First-principles data

## Ni₂Ga₂Sn [P-3m1]
DFT-HSE06 results
remark: without LO-TO splitting
maximum zone-center phonon frequency (no LO-TO splitting): 257 cm⁻¹

## ZnGa2Se2Te2 [P1]
DD-r2SCANH results
calculated band gap E_g: 2.3 eV

## BaSnO₃ [C2/m], cell parameters taken from PbSnO₃
DFT (LDA) results
calculated band gap E_g: 2.3 eV
expt.: unstrained BaSnO3 (perovskite, Pm-3m): band gap = 3.1 eV

## Ta3Nb2CN4 [P-6m2]
DFT-r2SCAN results
V/N: 11 A^3/atom